Computed values

With TM, we obtain for a film with its surfaces parallel to the (10-10) planes of FePt$_2$ (film thickness ~15 Å) a D(E) averaged from about 0.2 eV below to about 0.2 eV above E$_F$ of 0.700 states/eV per atom, a spin polarization near E$_F$ of -41.40 % and a maximum atom-resolved spin moment of 3.308 μB.

Calculations on trigonal Sr$_2$PtIn$_6$ (10-10) [P-3m1] (d$_{slab}$ = 5.7 Å) with HSEsol yield a computed E$_g$ of 0.00 eV.

With r2SCAN+rVV10, we obtain for an In dopant on a Sn site in rhombohedral Ga$_2$SnI$_6$ [R3] (1-in-4 replacement) a total magnetization of the cell of 1 μB and a maximum atom-resolved spin moment of 0.332 μB.

Calculations on an Au dopant on a Mg site (13-fold site) in monoclinic Mg$_6$RhAg [C2/m] (1-in-24 replacement) with HSE yield a D(E) averaged from about 0.4 eV below to about 0.4 eV above E$_F$ of 0.292 states/eV per atom.

With GGA-PBEsol, we obtain for a Cd dopant on a Mg site in orthorhombic CaMgSn [Pnma] (Cd doping level: 25%) a D(E) averaged from about 0.4 eV below to about 0.4 eV above E$_F$ of 0.216 states/eV per atom.

Calculations on triclinic ordered In$_{0.875}$Ga$_{0.125}$Se$_{0.5}$S$_{0.5}$ [P1] with HSE06+D3(BJ) yield a computed max. energy gap near E$_F$ of 1.092 eV and a computed ε(lowest unoccupied) − ε(highest occupied) of 1.092 eV.

With MVS, we obtain for a neutral Ti vacancy defect (next to 8 Ir, 2 Nb and 2 Ti) in orthorhombic Ti$_5$NbIr$_6$ [Immm] (24 atoms per supercell) a D(E) averaged from about 0.4 eV below to about 0.4 eV above E$_F$ of 0.638 states/eV per atom.

Calculations on the (001) surface of ZrSnO4 [C2/c] (5.7 Å film) with SevenNet-0 (machine-learned potential) yield a specific surface energy of 1.33 J m⁻².

Calculations on Y2Pd6P3 [P31m] with r²SCAN yield an a-axis lattice constant of 7.240 angstrom and a c lattice constant of 4.130 angstrom.

Calculations on the (11-20) surface of RbMgIrCl6 [P312] (6.3 Å film) with r²SCAN yield an E$_{vac}$ − E$_{VBM}$ of 6.56 eV.

Calculations on Pb4ZnSn3Se4Te4 [C2/m] with MACE-MPA-0 (machine-learned potential) yield a B$_0$ of 35 GPa.

With HSE, we obtain for a Cd dopant on a Ca site in tetragonal Ca$_2$PdAu [P4/mmm] (1-in-16 replacement) a D(E) averaged from about 0.4 eV below to about 0.4 eV above E$_F$ of 0.352 states/eV per atom.

Calculations on neutral Sc on the Mg site in tetragonal MgSc$_2$InN [P4/mmm] (30-atom supercell, elemental reference states) with r²SCAN yield a defect formation enthalpy ΔH$_f$ of -1.10 eV.

With DFT-LDA, we obtain for a 2D sheet of orthorhombic PdGeS$_3$ [Cmc2$_1$] (3L) (remark: doubtful: the cell may not be fully relaxed) a computed direct band gap of 0.978 eV.

With r²SCAN, we obtain for the neutral P self-interstitial in tetragonal Y$_2$ZrP$_3$ [I4/mmm] (30-atom supercell, elemental reference states) a defect formation enthalpy ΔH$_f$ of 1.76 eV.

Calculations on tetragonal Nb$_2$Ru (001) [I4/mmm] (d$_{slab}$ = 9.6 Å) with GGA-PBEsol yield a computed E$_g$ of 0.00 eV.

With DFT-LDA, we obtain for a film with its surfaces parallel to the (001) planes of Mg$_2$ZnO$_3$ (~13 Å thick ({100} of the parent cubic lattice)) an electron affinity χ of 3.86 eV.

Calculations on an Al dopant on a Ni site in tetragonal NiCo$_2$O$_4$ [I4$_1$/amd] (1-in-4 replacement) with BEEF-vdW yield a D(E) averaged from about 0.4 eV below to about 0.4 eV above E$_F$ of 0.428 states/eV per atom, a spin polarization near E$_F$ of -75.69 %, a total magnetization of the cell of 5.002 μB and a maximum atom-resolved spin moment of 1.305 μB.

Calculations on a Ni dopant on a Cu site (site 1 of 4) in monoclinic Mg$_3$YCu$_8$ [Cm] (1-in-24 replacement) with r²SCAN yield an a-axis lattice constant of 8.605 angstrom, a unit-cell edge length b of 4.963 angstrom, a c lattice constant of 8.714 angstrom, an average bond length at the dopant site (6 nearest neighbors) of 2.528 angstrom and a relative change in mean atomic volume of -0.446 %.

Calculations on monoclinic ZnCd$_5$Se$_3$TeS$_2$ [Pm] with r²SCAN yield a directionally averaged hole effective mass (harmonic mean) of 0.327 m₀.

With r²SCAN, we obtain for neutral N on the S site in hexagonal Sc$_2$NS [P6$_3$/mmc] (32-atom supercell, elemental reference states) a defect formation enthalpy ΔH$_f$ of 1.60 eV.

Calculations on the (100) surface of ZnInNO [Pca21] (11.7 Å film) with GGA-PBEsol yield an electron affinity χ of 5.04 eV.

Calculations on neutral Ga on the P site (site 2 of 5) in orthorhombic Ga$_5$AlP$_5$Sb [Pmm2] (24-atom supercell, elemental reference states) with PET-OMat-S (machine-learned potential) yield a defect formation enthalpy ΔH$_f$ of 2.23 eV.

Calculations on tetragonal Sn$_2$SiGe$_3$ (100) [I-4m2] (4.2 Å layer with hydrogen surface passivation) with r²SCAN yield an excess energy per unit surface area vs. the bulk and free H$_2$ molecules of 0.326 J m⁻².

Calculations on a neutral Si vacancy defect (site 2 of 3) in trigonal CoSi$_4$ [P3$_1$21] (30 atoms per supercell) with optPBE-vdW (remark: doubtful: the average over energy may be far from the value at the Fermi level itself, and can even change the other way) yield a D(E) averaged from about 0.4 eV below to about 0.4 eV above E$_F$ of 0.280 states/eV per atom.

Calculations on phosphorus on the sulfur site (site 2 of 2) in Y4GaAsS2 [P2/m, #10] (1 in 8) with HISS yield a D(E) averaged from about 0.4 eV below to about 0.4 eV above E$_F$ of 0.219 states/eV per atom.

With HSE, we obtain for a S dopant on a Te site (site 1 of 2) in monoclinic ordered Cd$_{0.5}$Zn$_{0.5}$Se$_{0.25}$Te$_{0.75}$ [C2] (1-in-12 replacement) a computed max. energy gap near E$_F$ of 1.673 eV and a computed ε(lowest unoccupied) − ε(highest occupied) of 1.673 eV.

With OFR2, we obtain for Ti2V2AlN3 [P63/mmc] (remark: doubtful: it includes the strain energy of another functional's geometry) a heat of formation of -1.45 eV/atom.

With r²SCAN, we obtain for orthorhombic Ta$_4$Au (010) [Fmmm] (d$_{slab}$ = 9.0 Å) a D(E) averaged from about 0.2 eV below to about 0.2 eV above E$_F$ of 0.801 states/eV per atom.

Calculations on triclinic Mg$_2$CuAs$_2$O$_8$ [P-1] with optB88-vdW yield a net spin moment of 0.08 μB per atom.

Calculations on trigonal Pb$_2$GeBr$_6$ [P-31m] with r2SCAN+rVV10 yield a directionally averaged hole effective mass (harmonic mean) of 0.949 m₀.

Calculations on a film with its surfaces parallel to the (11-20) planes of BaCdOS (~8 Å thick, indexed on the ordered crystal's axes, outermost Ba replaced by Ca) with HISS+SOC yield a computed E$_g$ of 3.82 eV.